DFT results

1. YInI6, sheet: mTASK conduction band minimum below the vacuum level 4.1 eV
2. Mg2Hf2Pt3 (space group R3m): DFT-LDA DOS near EF (about ±0.4 eV) 0.419 states/eV per atom
3. HfFe4Al (space group F-43m), V substituting for Hf, 1 in 4: r2SCAN meta-GGA (remark: doubtful) energy of substitution 0.5 eV
4. TaBSe (space group R-3m), neutral Ta vacancy, 24-atom cell: OFR2 DOS near EF (about ±0.4 eV) 0.314 states/eV per atom
5. La3Pd2CuAl3 (space group P31m), Gd substituting for La, 1 in 9: HSEsol DOS near EF (about ±0.4 eV) 0.429 states/eV per atom, spin polarization ratio near the Fermi energy 0.41 %, net spin magnetisation per cell 7.215 μ_B, maximum local spin moment 7.139 μ_B
6. Sr2ScTiO6 (space group C2/m), neutral O vacancy (4-fold site), 30-atom cell: GGA-PBEsol DOS near EF (about ±0.4 eV) 0.418 states/eV per atom, net spin magnetisation per cell 0.000 μ_B, maximum local spin moment 0.000 μ_B
7. MgPbSe2 (space group No. 160), (11-20) surface plane, 12.0 Å film: r2SCAN meta-GGA E_vac − E_VBM 4.9 eV
8. ZnCd3O8 (space group R-3): GGA-PBEsol atomic volume 12 A^3/atom
9. Au2SiTe4, (101) film, about 10 Å thick (on the ordered crystal's own axes), with Se for the outermost Te: MVS electron work function 5.5 eV
10. HfNbN2 (space group No. 57), (110) surface plane, 8.0 Å film: MACE-MPA-0 (machine-learned potential) surface energy γ 2.1 J/m2
11. Zr2Ti2CrN5 (space group No. 107), (110) surface plane, 4.4 Å film: HSE06 hybrid DFT (remark: not the ground state) magnetic moment 0.4 Bohr magnetons per atom
12. RbKCa2Sb2 (space group No. 99): mBJ calculated widest band gap in the vicinity of the Fermi level 2.219 eV, calculated occupied-unoccupied gap 2.219 eV
13. LaPd2GaGe (space group No. 129), (100) surface plane, 4.3 Å film: rev-vdW-DF2 DOS near EF (about ±0.2 eV) 0.648 states/eV per atom
14. strontium mononitride (space group No. 12), (001) surface plane, 6.6 Å film: GGA-PBEsol DOS near EF (about ±0.2 eV) 0.749 states/eV per atom
15. strontium diiodide (space group No. 61), (010) surface plane, 15.2 Å film: HSE06 hybrid DFT calculated bandgap 4.6 eV
16. BaCuSeF (space group No. 129), (100) surface plane, 8.3 Å film: vdW-DF2 conduction band minimum below the vacuum level 2.6 eV
17. Ti3Nb2Al2 (space group No. 166), (0001) surface plane, 6.7 Å film: HSE06 hybrid DFT electron work function 3.1 eV
18. Sc2TeS (space group R3m): GGA-PBEsol enthalpy of formation -1.6 eV atom⁻¹
19. LaY4Al5 (space group No. 123), neutral Y-site vacancy (site 1 of 2), 40-atom cell: r2SCAN meta-GGA DOS near EF (about ±0.4 eV) 0.524 states/eV per atom
20. Pb5Sn2S5Se2 (space group No. 8), neutral S-site vacancy (site 5 of 5), 42-atom cell, from the pure elements: GGA-PBEsol ΔEf 2.1 eV
21. Sc2RhGa8 (space group Cmmm), neutral Ga vacancy (site 2 of 3), 33-atom cell: HSE06 hybrid DFT DOS near EF (about ±0.4 eV) 0.285 states/eV per atom
22. V3Mo2 (space group No. 166), (11-20) surface plane, 8.5 Å film: GGA-PBEsol surface energy γ 2.9 J/m2
23. Rh4BiP3S4 (space group No. 146): MACE-MPA-0+D3(BJ) (machine-learned potential) atomic volume 16 A^3/atom
24. Y2ScCu3 (space group No. 123), (101) surface plane, 9.6 Å film: GGA-PBEsol surface energy γ 1.6 J/m2